Relaxed structures from a DFT study of interstitial O near the interface of SiO2 on Si0.75Ge0.25(110) strained to Si

They can include metastable forms and reference structures, such as a clean host or a free molecule. Learned potentials proposed many of the starting structures, and made any amorphous part.

A periodic cell (Ge24H6O74Si128), relaxed in HSE06:
232
Lattice="10.8886 0 0 0 11.5491 0 -0.1192 0.8476 31.2664" pbc="T T T"
Si 1.492 0.324 0.644
Si 1.507 4.098 0.56
Si 7.928 2.174 0.671
Si 2.861 6.043 0.682
Si 7.96 6.09 0.657
Si 1.464 7.906 0.67
Si 2.726 9.886 0.731
Si 2.892 2.206 0.801
Si 8.061 9.944 0.809
Si 6.627 0.228 0.875
Si 6.679 4.146 0.862
Si 6.7 8.045 0.855
Si -0.004 0.31 2.518
Si 9.495 2.212 2.476
Si 0.013 4.132 2.464
Si 9.489 6.033 2.481
Ge 0.011 7.958 2.583
Si 9.534 9.932 2.619
Si 4.021 6.056 2.718
Si 3.984 9.914 2.714
Si 5.342 0.254 2.8
Si 4.045 2.188 2.805
Ge 5.396 4.134 2.831
Ge 5.387 8.002 2.809
Si 1.23 0.277 4.549
Si 8.156 2.202 4.473
Si 1.28 4.172 4.492
Si 8.197 6.053 4.503
Si 6.782 0.298 4.625
Si 2.662 6.057 4.606
Si 1.295 7.951 4.62
Ge 8.18 9.912 4.602
Ge 2.604 2.208 4.654
Si 6.856 4.139 4.671
Si 6.822 7.952 4.681
Ge 2.638 9.911 4.651
Si 10.845 0.251 6.512
Ge 9.464 2.178 6.48
Ge -0.025 4.161 6.495
Si 4.079 6.053 6.501
Si 9.494 6.1 6.466
Si 5.455 0.266 6.563
Ge 4.073 2.217 6.593
Si 5.466 4.155 6.558
Si 5.43 7.981 6.576
Si 10.857 7.99 6.553
Si 4.081 9.908 6.569
Si 9.508 9.897 6.578
Ge 8.118 6.074 8.418
Ge 1.342 0.276 8.47
Si 6.791 0.275 8.485
Si 2.697 2.231 8.53
Si 8.122 2.199 8.461
Si 1.332 4.117 8.478
Si 6.772 4.111 8.489
Ge 2.713 6.063 8.466
Si 1.334 8.009 8.473
Si 6.745 8.018 8.528
Si 2.737 9.883 8.502
Si 8.142 9.907 8.49
Si 9.487 2.197 10.379
Si -0.016 4.096 10.402
Ge 5.409 4.138 10.446
Si 4.076 6.102 10.418
Ge 9.542 6.076 10.389
Si 0.016 8.034 10.424
Si 9.51 9.91 10.402
Si -0.038 11.829 10.434
Ge 5.405 11.823 10.436
Si 4.011 2.21 10.456
Si 5.43 8 10.483
Si 4.035 9.872 10.466
Si 8.122 2.21 12.293
Si 1.328 4.11 12.332
Ge 2.675 6.08 12.337
Si 2.678 2.194 12.378
Si 6.776 4.109 12.393
Ge 8.13 6.069 12.371
Si 1.311 8.038 12.393
Si 6.734 8.008 12.448
Si 2.715 9.911 12.415
Ge 8.16 9.909 12.374
Si 1.346 11.812 12.351
Si 6.775 11.847 12.391
Ge 9.523 2.244 14.205
Si 4.051 2.181 14.283
Si 5.416 4.082 14.304
Si 0.028 4.164 14.274
Ge 4.099 6.079 14.313
Si 9.556 6.07 14.269
Si -0.016 7.992 14.339
Ge -0.002 11.808 14.327
Si 5.414 11.838 14.307
Si 5.423 8.044 14.42
Si 4.023 9.939 14.397
Si 9.492 9.873 14.355
Si 1.467 4.121 16.143
Si 2.778 2.186 16.24
Ge 8.205 2.211 16.214
Si 6.754 4.095 16.213
Ge 8.118 6.04 16.152
Si 8.073 9.906 16.225
Si 6.772 11.84 16.218
Si 2.745 6.053 16.256
Si 2.634 9.989 16.337
Si 1.303 11.905 16.328
Ge 1.308 7.985 16.358
Si 6.741 7.987 16.389
Si 9.532 5.943 18.028
Si 9.639 2.365 18.131
Si 0.198 4.205 18.06
Si 9.396 9.972 18.125
Si 4.137 2.194 18.171
Si 5.485 4.057 18.181
Si 4.066 5.869 18.174
Si 10.656 7.985 18.228
Si 5.482 11.851 18.166
Si 10.764 11.857 18.238
Si 5.48 7.659 18.431
Si 3.816 10.28 18.354
O 4.494 8.887 18.812
O 8.608 5.503 19.32
H 3.237 2.201 19.36
O 8.629 2.765 19.367
O 1.03 4.338 19.49
O 3.156 5.879 19.537
O 8.522 10.089 19.517
O 6.41 11.671 19.511
O 6.398 4.098 19.559
O 2.957 10.78 19.648
O 0.559 11.679 19.723
O 6.297 7.43 19.841
Si 7.971 4.141 19.916
Si 1.933 5.322 20.416
Si 7.411 10.807 20.434
Si 0.347 7.962 20.49
Si 1.629 10.812 20.569
O 1.192 9.291 20.869
O 1.09 6.589 20.951
H 9.955 8.019 21.219
O 6.673 9.621 21.244
Si 6.174 8.084 21.317
O 8.282 4.162 21.474
O 8.052 11.846 21.49
O 2.482 4.506 21.685
O 4.684 8.128 21.97
O 1.788 11.52 21.993
O 7.027 7.167 22.355
O 3.063 2.095 22.598
O 4.942 3.944 22.56
Si 3.346 3.678 22.741
Si 8.72 4.6 22.943
Si 7.703 0.803 22.984
O 6.636 2.006 22.997
O 9.223 6.145 23.055
Si 2.045 0.998 23.202
O 9.929 3.687 23.462
Si 8.142 7.26 23.53
Si 6.084 3.399 23.585
Si 4.477 8.303 23.569
O 9.05 1.223 23.743
O 8.444 8.857 23.676
O 0.716 1.726 23.751
O 7.35 4.385 23.799
O 7.009 11.141 23.762
O 3.251 9.277 23.91
Si 10.174 2.273 24.207
O 4.117 6.855 24.215
O 5.842 8.892 24.226
O 2.948 4.053 24.272
Si 7.236 9.697 24.401
O 2.693 11.751 24.455
H 0.422 9.142 24.794
O 0.826 10.009 24.79
Si 2.42 10.226 24.928
O 5.348 3.247 25.028
O 7.861 6.849 25.087
Si 3.912 3.789 25.555
O 10.044 2.512 25.807
Si 3.638 6.688 25.755
O 2.038 6.952 25.889
O 7.592 9.928 25.958
O 10.32 7.144 26.15
O 4.036 5.221 26.305
Si 8.839 6.478 26.323
O 9.075 4.883 26.374
O 3.273 2.684 26.525
O 2.901 9.97 26.458
H 6.675 12.264 26.469
O 4.42 7.822 26.584
Si 9.448 3.437 26.987
Si 0.833 7.034 26.959
Si 6.779 10.899 26.982
O 5.322 10.276 27.191
Si 4.103 9.254 27.268
O 8.121 2.812 27.675
O 8.169 7.047 27.673
O 1.397 1.308 27.816
O 0.893 5.765 27.925
O 1.021 8.309 27.916
Si 2.668 2.287 27.954
O 10.494 3.582 28.215
O 7.504 10.897 28.424
O 9.888 12.039 28.574
O 2.188 3.633 28.718
O 9.698 9.444 28.73
Si 0.805 4.457 28.837
O 3.874 8.877 28.83
O 3.765 1.506 28.853
Si 7.456 3.377 29.037
O 7.397 4.972 28.967
Si 7.444 6.568 29.026
Si 0.56 12.128 28.983
O 5.932 2.878 29.126
O 5.937 7.157 29.106
Si 0.369 9.193 29.079
O 1.129 10.621 29.148
Si 8.943 10.827 29.099
Si 4.802 2.086 29.944
Si 4.77 7.995 29.855
O 8.325 6.999 30.326
O 0.679 1.33 30.413
O 8.31 2.932 30.35
O 0.561 4.847 30.387
O 0.484 8.531 30.544
O 3.779 6.994 30.658
O 8.834 10.917 30.701
O 5.517 0.929 30.811
O 3.982 3.059 30.939
O 5.504 9.006 30.876
H 3.556 10.755 30.863
H 5.583 5.033 31.014

A periodic cell (Ge24H6O74Si128, charge -1, net moment 1 μB), relaxed in HSE06:
232
Lattice="10.8886 0 0 0 11.5491 0 -0.1192 0.8476 31.2664" pbc="T T T"
Si 1.497 0.326 0.649
Si 1.508 4.104 0.566
Si 7.928 2.167 0.67
Si 2.859 6.045 0.698
Si 7.959 6.085 0.654
Si 1.465 7.908 0.659
Si 2.728 9.887 0.73
Si 2.895 2.211 0.8
Si 8.062 9.944 0.814
Si 6.619 0.225 0.868
Si 6.68 4.141 0.861
Si 6.702 8.041 0.855
Si -0.001 0.304 2.52
Si 9.494 2.204 2.477
Si 0.013 4.123 2.465
Si 9.492 6.026 2.474
Ge 0.01 7.954 2.572
Si 9.533 9.928 2.624
Si 4.026 6.051 2.726
Si 3.986 9.908 2.714
Si 5.344 0.248 2.798
Si 4.048 2.183 2.804
Ge 5.401 4.127 2.832
Ge 5.391 7.999 2.807
Si 1.233 0.268 4.549
Si 8.16 2.191 4.476
Si 1.283 4.16 4.492
Si 8.203 6.042 4.498
Si 6.785 0.288 4.625
Si 2.664 6.046 4.609
Si 1.296 7.942 4.612
Ge 8.185 9.903 4.607
Ge 2.609 2.197 4.654
Si 6.862 4.129 4.671
Si 6.827 7.943 4.675
Ge 2.641 9.901 4.651
Si 10.852 0.238 6.513
Ge 9.467 2.163 6.485
Ge -0.019 4.146 6.496
Si 4.082 6.037 6.503
Si 9.5 6.085 6.462
Si -0.024 7.976 6.548
Si 5.461 0.251 6.564
Ge 4.08 2.203 6.593
Si 5.473 4.141 6.558
Si 5.434 7.966 6.565
Si 4.086 9.893 6.569
Si 9.515 9.884 6.58
Ge 8.127 6.055 8.414
Ge 1.35 0.259 8.47
Si 6.796 0.255 8.489
Si 2.707 2.212 8.531
Si 8.126 2.179 8.468
Si 1.34 4.096 8.478
Si 6.779 4.093 8.489
Ge 2.72 6.043 8.47
Si 1.342 7.991 8.469
Si 6.751 8 8.51
Si 2.744 9.866 8.504
Si 8.15 9.889 8.492
Si 9.491 2.173 10.388
Si -0.008 4.068 10.4
Ge 5.421 4.113 10.449
Si 4.085 6.075 10.42
Ge 9.554 6.051 10.383
Si 0.025 8.013 10.42
Si 9.518 9.891 10.404
Si -0.029 11.808 10.434
Ge 5.418 11.8 10.447
Si 4.023 2.186 10.457
Si 5.437 7.978 10.456
Si 4.042 9.851 10.47
Si 8.136 2.183 12.313
Si 1.333 4.072 12.331
Ge 2.68 6.042 12.336
Si 1.356 11.793 12.349
Si 2.695 2.167 12.381
Si 6.785 4.08 12.399
Ge 8.139 6.037 12.36
Si 1.325 8.004 12.384
Si 6.755 7.984 12.399
Si 2.72 9.887 12.421
Ge 8.18 9.888 12.383
Si 6.784 11.82 12.41
Ge 9.521 2.213 14.246
Si 4.062 2.154 14.292
Si 0.049 4.129 14.285
Si 5.426 4.053 14.31
Si 9.569 6.025 14.254
Ge 4.104 6.05 14.31
Si -0.017 7.954 14.314
Si 5.438 8.006 14.342
Ge 0.019 11.783 14.33
Si 5.427 11.812 14.334
Si 9.518 9.847 14.364
Si 4.046 9.902 14.394
Si 1.52 4.104 16.141
Ge 8.109 5.987 16.116
Si 6.733 4.06 16.245
Si 8.082 9.845 16.215
Si 2.843 2.168 16.282
Ge 8.177 2.163 16.256
Si 2.788 6.05 16.283
Si 6.731 7.92 16.287
Ge 1.306 7.952 16.323
Si 2.647 9.939 16.338
Si 6.766 11.77 16.258
Si 1.362 11.895 16.308
Si 0.218 4.223 18.032
Si 9.525 5.944 17.995
Si 9.677 2.359 18.133
Si 9.411 9.995 18.132
Si 4.243 2.017 18.186
Si 5.443 4.059 18.223
Si 4.143 6.064 18.218
Si 10.653 7.989 18.2
Si -0.059 11.848 18.208
Si 5.684 11.262 18.312
Si 5.522 8.228 18.396
O 6.398 9.682 18.407
Si 3.734 9.929 18.441
H 3.244 2.087 19.306
O 8.606 5.508 19.297
O 8.689 2.774 19.385
O 1.064 4.41 19.452
O 3.156 6.028 19.538
O 6.414 4.08 19.564
O 8.732 10.252 19.617
O 0.693 11.671 19.669
O 6.483 11.809 19.66
O 2.816 10.197 19.774
Si 7.986 4.138 19.9
O 6.051 7.575 19.854
Si 1.947 5.397 20.387
Si 0.189 7.905 20.491
Si 7.516 10.86 20.484
Si 1.521 10.669 20.623
O 1.068 6.62 20.976
H 9.73 7.756 21.07
O 0.76 9.316 21.08
Si 6.153 8.175 21.337
O 6.798 9.654 21.3
O 8.288 4.18 21.464
O 2.506 4.554 21.642
O 8.152 11.861 21.597
O 4.681 8.299 22.024
O 1.798 11.449 22.005
O 6.979 7.195 22.354
O 3 2.108 22.538
O 4.925 3.927 22.543
Si 3.324 3.685 22.695
Si 8.699 4.61 22.936
Si 7.698 0.813 23.05
O 6.613 1.998 23.016
O 9.185 6.157 23.066
Si 2.017 0.996 23.165
O 9.908 3.699 23.472
Si 8.098 7.27 23.529
Si 6.063 3.399 23.576
Si 4.479 8.374 23.62
O 0.66 1.695 23.693
O 8.433 8.86 23.703
O 7.325 4.388 23.785
O 6.987 11.15 23.816
O 8.992 1.256 23.891
O 3.263 9.35 23.985
Si 10.165 2.297 24.228
O 2.924 4.048 24.234
O 4.095 6.905 24.205
H 0.421 9.656 24.16
O 5.846 8.902 24.317
Si 7.244 9.708 24.446
O 2.659 11.805 24.459
O 5.323 3.264 25.021
O 0.847 9.902 24.982
Si 2.418 10.289 24.989
O 7.806 6.848 25.085
Si 3.881 3.807 25.524
Si 3.586 6.709 25.731
O 10.122 2.566 25.831
O 1.986 6.941 25.843
O 7.626 9.949 25.998
O 10.267 7.139 26.154
O 4 5.242 26.268
Si 8.791 6.482 26.315
O 9.023 4.886 26.372
O 3.243 2.71 26.508
O 2.911 10.084 26.521
H 6.637 12.259 26.507
O 4.33 7.844 26.594
Si 0.796 7.069 26.92
Si 9.456 3.463 26.994
Si 6.782 10.896 27.017
O 5.349 10.229 27.237
Si 4.077 9.275 27.299
O 8.138 2.803 27.677
O 8.121 7.054 27.666
O 1.384 1.339 27.821
Si 2.654 2.321 27.945
O 0.884 5.818 27.924
O 1.016 8.346 27.872
O 10.479 3.638 28.235
O 7.504 10.918 28.462
O 9.888 12.053 28.586
O 2.182 3.673 28.705
O 9.701 9.456 28.738
O 3.755 1.536 28.838
Si 0.804 4.51 28.833
O 3.849 8.883 28.858
Si 7.464 3.37 29.034
O 7.395 4.965 28.967
Si 7.42 6.562 29.023
Si 0.561 12.145 28.987
O 5.94 2.871 29.12
O 5.909 7.14 29.108
Si 0.379 9.207 29.058
O 1.133 10.639 29.142
Si 8.951 10.838 29.116
Si 4.797 2.094 29.935
Si 4.757 7.992 29.864
O 8.306 7 30.318
O 0.684 1.34 30.42
O 8.313 2.927 30.35
O 0.572 4.883 30.389
O 0.513 8.529 30.516
O 3.776 6.988 30.674
O 8.856 10.921 30.72
O 5.503 0.932 30.806
O 3.98 3.069 30.93
O 5.509 9.001 30.873
H 3.557 10.758 30.861
H 5.587 5.028 31.012

A periodic cell (Ge24H6O74Si128, charge -2), relaxed in HSE06:
232
Lattice="10.8886 0 0 0 11.5491 0 -0.1192 0.8476 31.2664" pbc="T T T"
Si 1.498 0.325 0.649
Si 1.506 4.099 0.564
Si 7.93 2.166 0.67
Si 2.858 6.041 0.697
Si 7.96 6.085 0.656
Si 1.464 7.906 0.656
Si 2.729 9.885 0.73
Si 2.897 2.209 0.8
Si 8.064 9.944 0.811
Si 6.619 0.224 0.866
Si 6.682 4.139 0.861
Si 6.703 8.041 0.854
Si 0 0.303 2.518
Si 9.495 2.202 2.477
Si 0.015 4.122 2.464
Si 9.493 6.024 2.475
Ge 0.012 7.954 2.571
Si 9.533 9.928 2.622
Si 4.024 6.05 2.724
Si 3.986 9.908 2.713
Si 5.346 0.247 2.796
Si 4.049 2.182 2.804
Ge 5.402 4.127 2.831
Ge 5.391 7.998 2.804
Si 1.234 0.268 4.549
Si 8.162 2.191 4.477
Si 1.283 4.159 4.492
Si 8.206 6.042 4.499
Si 6.786 0.288 4.624
Si 2.666 6.045 4.609
Si 1.297 7.941 4.612
Ge 8.187 9.902 4.607
Ge 2.611 2.197 4.656
Si 6.863 4.129 4.671
Si 6.828 7.942 4.673
Ge 2.643 9.901 4.651
Si 10.855 0.239 6.514
Ge 9.468 2.163 6.487
Ge -0.016 4.145 6.498
Si 4.083 6.037 6.504
Si 9.501 6.085 6.464
Si -0.022 7.976 6.549
Si 5.464 0.251 6.565
Ge 4.082 2.203 6.596
Si 5.475 4.141 6.559
Si 5.436 7.965 6.563
Si 4.087 9.893 6.569
Si 9.517 9.884 6.581
Ge 8.13 6.055 8.418
Ge 1.351 0.259 8.473
Si 6.796 0.255 8.491
Si 2.71 2.212 8.536
Si 8.128 2.18 8.471
Si 1.342 4.096 8.481
Si 6.78 4.094 8.491
Ge 2.722 6.043 8.473
Si 1.343 7.991 8.47
Si 6.753 8 8.507
Si 2.747 9.867 8.505
Si 8.153 9.891 8.493
Si 9.492 2.175 10.392
Si -0.005 4.069 10.405
Si 4.087 6.077 10.423
Ge 9.555 6.051 10.39
Si 0.027 8.014 10.421
Si 9.52 9.892 10.407
Si -0.027 11.81 10.438
Si 4.024 2.188 10.463
Ge 5.423 4.114 10.451
Si 5.44 7.979 10.451
Si 4.043 9.852 10.471
Ge 5.421 11.802 10.453
Si 8.141 2.185 12.321
Si 1.335 4.075 12.338
Ge 2.685 6.044 12.343
Si 2.698 2.169 12.389
Si 6.787 4.08 12.401
Ge 8.143 6.037 12.369
Si 1.327 8.005 12.386
Si 6.757 7.986 12.393
Si 2.721 9.889 12.421
Ge 8.184 9.888 12.388
Si 1.358 11.795 12.353
Si 6.789 11.822 12.416
Si 4.064 2.154 14.303
Ge 9.525 2.215 14.258
Si 0.059 4.131 14.3
Si 5.427 4.056 14.31
Si 9.569 6.026 14.268
Ge 4.109 6.057 14.317
Si -0.012 7.952 14.319
Si 5.446 8.013 14.333
Ge 0.024 11.786 14.338
Si 5.429 11.812 14.337
Si 9.525 9.848 14.371
Si 4.045 9.903 14.392
Si 1.553 4.105 16.14
Ge 8.081 6.012 16.111
Si 6.724 4.068 16.25
Si 8.075 9.846 16.208
Si 2.874 2.168 16.313
Ge 8.155 2.16 16.255
Si 2.822 6.051 16.31
Ge 1.331 7.949 16.315
Si 6.697 7.951 16.301
Si 2.661 9.941 16.345
Si 6.747 11.754 16.276
Si 1.383 11.899 16.309
Si 0.22 4.228 18.01
Si 9.524 5.949 17.973
Si 9.676 2.361 18.117
Si 9.409 9.991 18.121
Si 4.311 1.977 18.202
Si 5.404 4.066 18.212
Si 4.21 6.108 18.236
Si 10.661 7.991 18.181
Si -0.061 11.848 18.196
Si 5.631 11.275 18.325
Si 5.463 8.209 18.42
Si 3.759 9.905 18.444
O 6.394 9.666 18.48
H 3.273 2.135 19.287
O 8.619 5.511 19.286
O 8.706 2.781 19.382
O 1.046 4.418 19.442
O 6.417 4.082 19.544
O 3.172 6.009 19.54
O 8.747 10.243 19.614
O 0.674 11.677 19.67
O 6.475 11.81 19.666
O 2.8 10.196 19.763
Si 7.982 4.144 19.876
O 6.051 7.563 19.884
Si 1.952 5.396 20.365
Si 0.193 7.903 20.473
Si 7.502 10.834 20.453
Si 1.513 10.665 20.606
O 1.077 6.623 20.966
H 9.735 7.741 21.053
O 0.745 9.317 21.076
Si 6.15 8.179 21.345
O 6.819 9.645 21.331
O 8.28 4.194 21.449
O 2.48 4.543 21.637
O 8.149 11.84 21.578
O 4.676 8.325 22.038
O 1.786 11.441 22.002
O 6.949 7.195 22.39
O 3 2.101 22.546
O 4.915 3.928 22.533
Si 3.313 3.683 22.679
Si 8.69 4.615 22.918
Si 7.694 0.807 23.016
O 6.607 1.995 22.99
O 9.175 6.161 23.074
Si 2.006 0.989 23.153
O 9.901 3.708 23.463
Si 8.086 7.27 23.538
Si 6.059 3.394 23.552
Si 4.478 8.384 23.627
O 0.653 1.697 23.686
O 8.427 8.859 23.721
O 7.32 4.382 23.775
O 6.985 11.162 23.818
O 8.982 1.263 23.867
O 3.249 9.341 24.005
Si 10.155 2.3 24.206
O 2.921 4.05 24.226
O 4.103 6.91 24.21
H 0.4 9.674 24.188
O 5.834 8.921 24.344
Si 7.238 9.72 24.444
O 2.638 11.801 24.46
O 5.323 3.256 25.004
O 0.839 9.891 25.011
Si 2.407 10.289 24.997
O 7.798 6.845 25.097
Si 3.884 3.802 25.506
Si 3.588 6.702 25.728
O 10.11 2.562 25.816
O 1.986 6.928 25.844
O 7.626 9.966 25.998
O 10.265 7.138 26.155
O 4.005 5.234 26.262
Si 8.789 6.481 26.316
O 9.023 4.886 26.38
O 3.25 2.707 26.499
O 2.914 10.09 26.53
H 6.603 12.261 26.516
O 4.319 7.835 26.608
Si 0.795 7.065 26.917
Si 9.455 3.457 26.984
Si 6.775 10.899 27.018
Si 4.072 9.269 27.304
O 5.354 10.211 27.258
O 8.14 2.801 27.676
O 8.128 7.055 27.672
O 1.39 1.338 27.816
Si 2.66 2.321 27.934
O 0.877 5.819 27.928
O 1.016 8.344 27.87
O 10.485 3.626 28.224
O 7.507 10.933 28.46
O 9.894 12.056 28.584
O 2.185 3.672 28.695
O 9.702 9.46 28.733
O 3.76 1.538 28.832
Si 0.804 4.503 28.826
O 3.841 8.878 28.865
Si 7.467 3.37 29.032
O 7.398 4.965 28.968
Si 7.422 6.562 29.024
Si 0.567 12.145 28.983
O 5.942 2.873 29.12
O 5.91 7.138 29.109
Si 0.379 9.207 29.052
O 1.136 10.637 29.137
Si 8.953 10.843 29.112
Si 4.798 2.095 29.933
Si 4.756 7.988 29.865
O 8.316 2.926 30.349
O 8.308 7 30.32
O 0.692 1.34 30.415
O 0.572 4.87 30.384
O 0.512 8.53 30.512
O 3.78 6.981 30.675
O 8.859 10.922 30.716
O 5.503 0.932 30.802
O 3.979 3.069 30.926
O 5.51 8.999 30.871
H 3.555 10.757 30.858
H 5.592 5.026 31.009

A periodic cell (Ge24H6O74Si128, charge +1, net moment 1 μB), relaxed in HSE06:
232
Lattice="10.8886 0 0 0 11.5491 0 -0.1192 0.8476 31.2664" pbc="T T T"
Si 1.507 4.096 0.547
Si 1.493 0.323 0.63
Si 7.96 6.089 0.648
Si 7.928 2.171 0.659
Si 2.863 6.039 0.672
Si 1.465 7.904 0.659
Si 2.726 9.884 0.718
Si 2.894 2.204 0.79
Si 6.699 8.046 0.847
Si 8.062 9.944 0.799
Si 6.625 0.228 0.868
Si 6.68 4.146 0.851
Si -0.001 0.306 2.508
Si 9.495 2.212 2.466
Si 0.015 4.128 2.454
Si 9.49 6.033 2.473
Ge 0.013 7.956 2.574
Si 9.534 9.932 2.61
Si 4.021 6.056 2.711
Si 3.981 9.914 2.704
Si 5.341 0.25 2.795
Si 4.044 2.189 2.798
Ge 5.4 4.129 2.822
Ge 5.389 7.999 2.804
Si 1.228 0.279 4.539
Si 8.158 2.197 4.46
Si 1.279 4.175 4.481
Si 8.2 6.049 4.493
Si 6.78 0.299 4.619
Ge 2.606 2.203 4.649
Si 2.666 6.053 4.599
Si 1.293 7.953 4.611
Ge 2.642 9.905 4.646
Ge 8.184 9.907 4.594
Si 6.855 4.141 4.667
Si 6.82 7.955 4.679
Si 10.849 0.244 6.506
Ge 9.461 2.181 6.471
Ge -0.021 4.154 6.488
Si 4.076 6.055 6.498
Si 9.492 6.103 6.459
Si 10.862 7.984 6.548
Si 5.458 0.261 6.559
Ge 4.071 2.219 6.589
Si 5.468 4.15 6.553
Si 5.433 7.976 6.576
Si 4.078 9.911 6.568
Si 9.505 9.899 6.574
Ge 8.124 6.067 8.413
Ge 1.337 0.28 8.468
Si 6.788 0.277 8.484
Si 2.7 2.225 8.529
Si 8.127 2.193 8.458
Si 1.328 4.122 8.475
Si 6.77 4.114 8.485
Ge 2.715 6.058 8.464
Si 1.33 8.013 8.474
Si 6.743 8.022 8.529
Si 2.738 9.878 8.502
Si 8.147 9.902 8.491
Si 9.485 2.2 10.379
Si -0.014 4.091 10.403
Ge 5.412 4.132 10.446
Si 4.073 6.106 10.42
Ge 9.537 6.079 10.391
Si 0.018 8.029 10.428
Si 9.506 9.914 10.407
Si -0.035 11.824 10.438
Ge 5.408 11.818 10.438
Si 4.008 2.213 10.458
Si 5.433 7.995 10.485
Si 4.029 9.877 10.469
Si 8.123 2.208 12.295
Si 1.327 4.112 12.334
Ge 2.679 6.075 12.341
Si 2.68 2.19 12.382
Si 6.772 4.113 12.398
Ge 8.13 6.067 12.374
Si 1.31 8.039 12.4
Si 2.716 9.907 12.422
Ge 8.16 9.906 12.38
Si 1.343 11.815 12.356
Si 6.771 11.852 12.397
Si 6.731 8.013 12.454
Ge 9.518 2.249 14.21
Si 4.048 2.183 14.291
Si 5.416 4.079 14.311
Si 0.029 4.163 14.278
Ge 4.098 6.08 14.321
Si 9.554 6.072 14.273
Si -0.014 7.99 14.345
Ge -0.003 11.808 14.333
Si 5.413 11.836 14.314
Si 5.424 8.042 14.427
Si 4.02 9.94 14.405
Si 9.49 9.876 14.363
Si 1.464 4.125 16.148
Si 2.776 2.188 16.248
Ge 8.205 2.208 16.221
Si 6.753 4.095 16.221
Ge 8.118 6.038 16.154
Si 8.073 9.903 16.232
Si 6.771 11.839 16.223
Si 2.743 6.054 16.261
Si 2.629 9.994 16.342
Si 1.298 11.911 16.334
Ge 1.306 7.99 16.368
Si 6.741 7.986 16.396
Si 9.531 5.945 18.034
Si 9.637 2.367 18.14
Si 0.196 4.206 18.068
Si 9.394 9.97 18.134
Si 4.135 2.19 18.179
Si 5.481 4.054 18.191
Si 4.064 5.867 18.18
Si 10.655 7.984 18.239
Si 5.483 11.849 18.172
Si 10.761 11.856 18.248
Si 5.477 7.656 18.439
Si 3.816 10.282 18.362
O 4.482 8.879 18.803
O 8.597 5.506 19.314
H 3.232 2.196 19.364
O 8.619 2.769 19.364
O 1.031 4.338 19.492
O 3.15 5.882 19.537
O 8.519 10.084 19.521
O 6.418 11.674 19.508
O 6.392 4.101 19.566
O 2.959 10.787 19.651
O 0.562 11.676 19.725
O 6.296 7.436 19.844
Si 7.966 4.144 19.923
Si 1.934 5.319 20.424
Si 7.411 10.809 20.441
Si 0.351 7.963 20.505
Si 1.634 10.814 20.578
O 1.203 9.29 20.868
O 1.088 6.586 20.956
H 9.958 8.028 21.23
O 6.665 9.625 21.244
Si 6.171 8.087 21.324
O 8.292 4.169 21.474
O 8.056 11.849 21.49
O 2.488 4.502 21.685
O 4.679 8.128 21.97
O 1.791 11.524 21.996
O 7.027 7.17 22.355
O 3.074 2.093 22.6
O 4.948 3.948 22.561
Si 3.354 3.676 22.744
Si 8.726 4.606 22.947
Si 7.709 0.808 22.985
O 6.645 2.013 22.992
O 9.226 6.152 23.055
Si 2.052 1 23.208
O 9.936 3.693 23.463
Si 8.142 7.265 23.532
Si 6.09 3.403 23.585
Si 4.473 8.304 23.57
O 9.059 1.226 23.738
O 8.44 8.862 23.677
O 0.725 1.733 23.751
O 7.355 4.39 23.799
O 7.012 11.148 23.763
O 3.241 9.272 23.911
Si 10.182 2.277 24.204
O 4.123 6.855 24.217
O 5.838 8.9 24.221
O 2.954 4.054 24.274
Si 7.233 9.702 24.401
O 2.695 11.75 24.459
H 0.409 9.151 24.797
O 0.82 10.015 24.79
Si 2.414 10.224 24.928
O 5.355 3.248 25.029
O 7.861 6.853 25.088
Si 3.92 3.791 25.555
O 10.049 2.512 25.805
Si 3.645 6.687 25.756
O 2.044 6.95 25.89
O 7.583 9.931 25.96
O 10.324 7.144 26.146
O 4.044 5.221 26.308
Si 8.843 6.479 26.318
O 9.077 4.885 26.371
H 6.667 0.72 26.474
O 3.279 2.685 26.526
O 2.896 9.967 26.459
O 4.424 7.823 26.587
Si 9.45 3.438 26.979
Si 0.836 7.032 26.955
Si 6.771 10.902 26.982
O 5.315 10.281 27.2
Si 4.099 9.254 27.266
O 8.121 2.814 27.668
O 8.175 7.046 27.672
O 1.399 1.303 27.81
Si 2.668 2.284 27.949
O 0.895 5.765 27.925
O 1.021 8.307 27.914
O 10.492 3.579 28.213
O 7.499 10.898 28.426
O 9.887 12.037 28.567
O 2.186 3.627 28.721
O 9.695 9.442 28.731
Si 0.804 4.454 28.83
O 3.868 8.875 28.83
O 3.761 1.503 28.855
Si 7.458 3.377 29.029
O 7.398 4.973 28.977
Si 7.447 6.568 29.019
Si 0.558 12.126 28.974
O 5.935 2.876 29.125
O 5.942 7.159 29.107
Si 0.366 9.191 29.073
Si 8.941 10.828 29.09
O 1.126 10.619 29.153
Si 4.769 7.994 29.847
Si 4.803 2.083 29.937
O 8.312 2.929 30.345
O 8.327 7.003 30.324
O 0.676 1.329 30.407
O 0.558 4.844 30.383
O 0.481 8.526 30.541
O 3.783 6.989 30.656
O 8.835 10.921 30.697
O 5.514 0.925 30.81
O 3.991 3.058 30.94
O 5.497 9.004 30.878
H 3.565 10.756 30.857
H 5.577 5.031 31.011
